DFT results

zinc-blende GaBi, -3% biaxial strain in the (110) plane by GGA-PBE → density of states within about 0.2 eV of the Fermi level 0.120 states/eV per atom, energy relative to the unstrained cell 13.27 meV/atom, mean in-plane stress, positive in tension -2.150 GPa
rhombohedral TiTaC in R3m by GGA-PBE → density of states within about 0.2 eV of the Fermi level 0.670 states/eV per atom, mean Fermi velocity 3.610 10⁵ m/s
orthorhombic S in Pbam, +2% uniaxial strain along [001] by PBE+D3(BJ) → density of states within about 0.2 eV of the Fermi level 0.507 states/eV per atom, mean Fermi velocity 7.062 10⁵ m/s, uniaxial stress, positive in tension 4.478 GPa
rhombohedral GaInAsN in R3m by PW91 → density of states within about 0.2 eV of the Fermi level 0.280 states/eV per atom
orthorhombic Fe₃CoB₄ in Imm2, +1% uniaxial strain along [100] by SCAN → density of states within about 0.2 eV of the Fermi level 0.379 states/eV per atom, spin polarisation near the Fermi level -42.24 %, largest spin moment on one atom 2.012 μB, energy relative to the unstrained cell 0.937 meV/atom, uniaxial stress, positive in tension 3.647 GPa
orthorhombic TiSi in Cmmm, +3% biaxial strain in the (100) plane, other dimensions held by r²SCAN → density of states within about 0.2 eV of the Fermi level 0.559 states/eV per atom, energy relative to the unstrained cell 21.69 meV/atom, mean in-plane stress, positive in tension 8.191 GPa
tetragonal Sr₂PbNbO₆ in P4/mmm by DFT-LDA → density of states within about 0.2 eV of the Fermi level 0.085 states/eV per atom
orthorhombic PdAuSn₈ in C222 by r²SCAN → density of states within about 0.2 eV of the Fermi level 0.371 states/eV per atom
famatinite Cu₃SbS₄ in I-42m, +1.5% biaxial strain in the (001) plane by r²SCAN (remark: doubtful) → density of states within about 0.2 eV of the Fermi level 0.152 states/eV per atom
orthorhombic WTiO₄ in Cmmm, +2% biaxial strain in the (010) plane, other dimensions held by r²SCAN → density of states within about 0.2 eV of the Fermi level 0.683 states/eV per atom
rhombohedral Zn₂PI in R-3m by GGA-PBE → density of states within about 0.2 eV of the Fermi level 0.237 states/eV per atom, mean Fermi velocity 5.638 10⁵ m/s
tetragonal In in I4₁/amd by r²SCAN → density of states within about 0.2 eV of the Fermi level 0.538 states/eV per atom
orthorhombic MnPd₂Ni in Pmm2 by GGA-PBEsol → density of states within about 0.2 eV of the Fermi level 1.183 states/eV per atom, mean Fermi velocity 2.250 10⁵ m/s, largest spin moment on one atom 3.505 μB
monoclinic RhPtAl₂ in C2/m, on the lattice of RhCuAl2 by r²SCAN → density of states within about 0.2 eV of the Fermi level 0.493 states/eV per atom, mean Fermi velocity 5.922 10⁵ m/s
rhombohedral MgZr in R-3m by GGA-PBEsol → density of states within about 0.2 eV of the Fermi level 0.572 states/eV per atom, mean Fermi velocity 4.313 10⁵ m/s
purple plague (AuAl₂) in Fm-3m by r²SCAN → density of states within about 0.2 eV of the Fermi level 0.290 states/eV per atom, mean Fermi velocity 11.35 10⁵ m/s
Ru2Ni in Fm-3m by revPBE → density of states within about 0.2 eV of the Fermi level 1.750 states/eV per atom, mean Fermi velocity 3.256 10⁵ m/s
orthorhombic TaRuRhCo in Pmmm, at 2.5 GPa by DFT-LDA → density of states within about 0.2 eV of the Fermi level 0.953 states/eV per atom, mean Fermi velocity 3.727 10⁵ m/s
tetragonal FeCoPt₃Ni₃ in P-4m2 by DFT-LDA → density of states within about 0.2 eV of the Fermi level 1.379 states/eV per atom, spin polarisation near the Fermi level -56.09 %, largest spin moment on one atom 2.795 μB
hexagonal TaNbCo₃Cu₃ in P-6m2, +2.4% biaxial strain in the (11-20) plane by DFT-LDA → density of states within about 0.2 eV of the Fermi level 0.806 states/eV per atom
cubic FeIrMn₂ in Fm-3m, +1% uniaxial strain along [001] by GGA-PBEsol → density of states within about 0.2 eV of the Fermi level 0.955 states/eV per atom, mean Fermi velocity 2.940 10⁵ m/s, spin polarisation near the Fermi level 80.55 %, largest spin moment on one atom 2.696 μB
rhombohedral Sn₂Si₃C₄Ge in R3m, at 4.5 GPa by rev-vdW-DF2 → density of states within about 0.2 eV of the Fermi level 0.200 states/eV per atom
orthorhombic WNbO₄ in Cmmm, at 4 GPa by LAK → density of states within about 0.2 eV of the Fermi level 0.476 states/eV per atom
trigonal NbTaS₂Se₂ in P3m1, +3% biaxial strain in the (0001) plane by LDA (VWN) → density of states within about 0.2 eV of the Fermi level 0.872 states/eV per atom